Simulation summary

Formula, Case, Method, Remark, Core-level O 1s binding-energy shift (relative to its element's mean in the defect-free film) [eV]
"InGaZnO₄ (amorphous, low density, 5.24 g/cm³)", "O atom (of a hydroxyl; neighbours Zn at 1.97 Å (which has 4 O), Zn at 2.17 Å (4 O), In at 2.20 Å (5 O); H at 0.970 Å; 0.97 Å from the defect) at interstitial H (charge +1; as a hydroxyl; nearest metals Zn at 2.4 Å, In at 2.6 Å, Zn at 2.6 Å, Zn at 2.8 Å and In at 2.9 Å)", LAK ΔSCF on r²SCAN geometries, "a learned potential made the glass; without the cell's charged background, about 0.2 eV higher per unit of positive charge", 2.30